Computed values

DFT-LDA predicts that a CaNi$_4$Sb$_2$(100) slab (#136) (thickness t = 7.5 Å) (remark: doubtful: it includes the strain energy of another functional's geometry) has a surface energy of 1.28 J/m2.
HSE06 hybrid DFT predicts that a Ta$_3$Mo(010) slab (#71) (thickness t = 6.9 Å) (remark: doubtful: it includes the strain energy of another functional's geometry) has a surface energy of 2.89 J/m2.
r2SCAN meta-GGA gives a KUF$_6$(11$\bar{2}$0) slab (#148) (thickness t = 3.8 Å) a surface energy of 0.12 J/m2.
r2SCAN meta-GGA predicts that the (100) surface of Sn2Ge3SeTe4 (Imm2) (8.4 Å film) (remark: doubtful: it includes the strain energy of another functional's geometry) has a surface energy of 0.15 J/m2.
r2SCAN+D4 predicts that a Sr$_2$As(100) slab (#139) (thickness t = 4.8 Å) has a surface energy of 0.34 J/m2.
GGA-PBEsol gives the (100) surface of FePdNi3 (P-1) (8.2 Å film) a surface energy of 2.41 J/m2.
r2SCAN meta-GGA gives a Sr$_5$CaZn$_4$(101) slab (#123) (thickness t = 11.3 Å) a surface energy of 0.68 J/m2.
r2SCAN meta-GGA gives a RuIr$_8$(110) slab (#139) (thickness t = 17.2 Å) a surface energy of 3.10 J/m2.
GGA-PBEsol predicts that a Zr$_2$AuAg(100) slab (#139) (thickness t = 10.6 Å) has a surface energy of 1.63 J/m2.
GGA-PBEsol predicts that a SrCaAg$_2$(110) slab (#123) (thickness t = 5.3 Å) has a surface energy of 0.58 J/m2.
r2SCAN meta-GGA gives the (110) surface of C54 TiSi2 (Fddd) (8.2 Å film) a surface energy of 2.30 J/m2.
r2SCAN meta-GGA predicts that a Rh$_5$Pt$_2$(100) slab (#139) (thickness t = 4.0 Å) has a surface energy of 2.45 J/m2.
GGA-PBEsol gives a SrRh$_2$Ga$_2$(010) slab (#70) (thickness t = 5.2 Å) a surface energy of 1.36 J/m2.
r2SCAN+rVV10 gives a RuCoGaGe(110) slab (#216) (thickness t = 4.2 Å) a surface energy of 1.56 J/m2.
DFT-LDA gives a HfSiC$_2$(010) slab (#26) (thickness t = 18.6 Å) (remark: doubtful: it includes the strain energy of another functional's geometry) a surface energy of 2.38 J/m2.
HSE06 hybrid DFT gives a barium fluosilicate(11$\bar{2}$0) slab (#166) (thickness t = 14.4 Å) a surface energy of 0.26 J/m2.